Calculated properties

rutile germanium(IV) oxide (P4_2/mnm), V_O-Sb_Ge complex, ground-state configuration in each charge state
functional: r2SCAN meta-GGA
remark: the pair may not be bound; not checked against measurements
lowest principal value of the elastic dipole (positive if it expands the crystal) (charge +3, Fermi level at the valence band top): 7.5 eV
middle principal value of the elastic dipole (positive if it expands the crystal) (charge +3, Fermi level at the valence band top): 22.5 eV
highest principal value of the elastic dipole (positive if it expands the crystal) (charge +3, Fermi level at the valence band top): 23.6 eV

wurtzite AlN (P63mc), vanadium (V, which isn't a vacancy) on Al's site, in its lowest form at each charge
functional: HSE06 hybrid DFT
remark: not checked against measurements
lowest principal value of the elastic dipole (positive if it expands the crystal) (charge 0): 2.8 eV
middle principal value of the elastic dipole (positive if it expands the crystal) (charge 0): 5.8 eV
highest principal value of the elastic dipole (positive if it expands the crystal) (charge 0): 5.8 eV

4H-SiC (P63mc), Mg on Si's site next to interstitial C, in its lowest form at each charge
functional: r2SCAN meta-GGA
remark: not checked against measurements
lowest principal value of the elastic dipole (positive if it expands the crystal) (charge 0): 14.6 eV
middle principal value of the elastic dipole (positive if it expands the crystal) (charge 0): 22.4 eV
highest principal value of the elastic dipole (positive if it expands the crystal) (charge 0): 37.3 eV

β-gallium sesquioxide, Li_Ga-Hf_Ga complex, ground-state configuration in each charge state
functional: HSEsol
remark: not checked against measurements
lowest principal value of the elastic dipole (positive if it expands the crystal) (charge -1, Fermi level at the valence band top): 11.1 eV
middle principal value of the elastic dipole (positive if it expands the crystal) (charge -1, Fermi level at the valence band top): 11.4 eV
highest principal value of the elastic dipole (positive if it expands the crystal) (charge -1, Fermi level at the valence band top): 13.4 eV

α-quartz silicon(IV) oxide (P3_221), Ga_Si-B_Si complex, ground-state configuration in each charge state
functional: DD-r²SCAN
remark: the pair may not be bound; not checked against measurements
lowest principal value of the elastic dipole (positive if it expands the crystal) (charge -2, Fermi level at the valence band top): -4.0 eV
middle principal value of the elastic dipole (positive if it expands the crystal) (charge -2, Fermi level at the valence band top): -2.7 eV
highest principal value of the elastic dipole (positive if it expands the crystal) (charge -2, Fermi level at the valence band top): 2.5 eV

ordered Hf0.5Zr0.5O2 (Pc), V_Zr-Ta_Hf complex, chemically ordered alloy, most stable configuration at every charge state
functional: DD-r²SCAN
remark: the supercell may bias an open shell's anisotropy; not checked against measurements
lowest principal value of the elastic dipole (positive if it expands the crystal) (charge -4, Fermi level at the valence band top): 1.7 eV
middle principal value of the elastic dipole (positive if it expands the crystal) (charge -4, Fermi level at the valence band top): 17.3 eV
highest principal value of the elastic dipole (positive if it expands the crystal) (charge -4, Fermi level at the valence band top): 19.6 eV

anatase titanium(IV) oxide (I4_1/amd), Pd_i center, in the most stable geometry along its diffusion pathway
functional: DFT (PBEsol)
remark: not checked against measurements
lowest principal value of the elastic dipole (positive if it expands the crystal) (charge +2, Fermi level at the valence band top): 10.1 eV
middle principal value of the elastic dipole (positive if it expands the crystal) (charge +2, Fermi level at the valence band top): 13.1 eV
highest principal value of the elastic dipole (positive if it expands the crystal) (charge +2, Fermi level at the valence band top): 13.1 eV

hexagonal gallium mononitride, V_Ga-B_Ga complex, ground-state configuration in each charge state
functional: HSE06 hybrid DFT
remark: not checked against measurements
lowest principal value of the elastic dipole (positive if it expands the crystal) (charge -2, Fermi level at the valence band top): -15.0 eV
middle principal value of the elastic dipole (positive if it expands the crystal) (charge -2, Fermi level at the valence band top): -10.1 eV
highest principal value of the elastic dipole (positive if it expands the crystal) (charge -2, Fermi level at the valence band top): -9.7 eV